DFT results

Within SevenNet-l3i5 (machine-learned potential), strontium magnesium tungstate (Sr2MgWO6) [#87] (uniaxial strain ∥ [001]: -0.5%) is found to have an E(ε) − E(0) of 0.153 meV per atom and a uniaxial stress σ (positive in tension) of -0.767 GPa.
ZrSi3CGe3 [#160] was studied in r2SCAN meta-GGA, where its V/N equals 18.8 Å³/atom.
lithium niobate-type FeTiO3 was studied in r2SCAN+rVV10 (remark: doubtful: so small a gap may close between the k-points), where its theoretical band gap equals 0.03 eV.
Within DFT-LDA, ordered Sn0.125Si0.875 [#38] is found to have a V/N of 21.0 Å³/atom.
ZnCl2 [R-3m] was studied in rVV10, where its maximum zone-centre vibrational frequency of the computational cell equals 250.6 cm⁻¹.
CdKI3 [#221] was studied in PET-OMat-S (machine-learned potential), where its V/N equals 43.1 Å³/atom.
thortveitite-type indium germanate [#12] (uniaxial strain ∥ [010]: -1%) was studied in rev-vdW-DF2 (remark: doubtful), where its hole effective mass m_h* harmonically averaged over directions equals 1.236 m0.
Within PET-MAD-S 1.6 (machine-learned potential), a 2D sheet of BiSbTe3 is found to have an average in-plane Young's modulus Y_2D of 41.64 N/m.
Au3In2Sn [C2/m] was studied in PET-OMat-S (machine-learned potential), where its V/N equals 22.7 Å³/atom.
Within DFT (PBEsol), In2B3As2Sb3 [Cm] is found to have a formation energy per atom of 0.22 eV/atom.
Within DFT (PBEsol), Sn6Mn6Mg [#191] (-1% biaxial strain parallel to (0001)) is found to have a V/N of 16.6 Å³/atom.
Within PET-OMat-S (machine-learned potential), Ni5Ir3 [#35] is found to have a formation energy per atom of 0.01 eV/atom.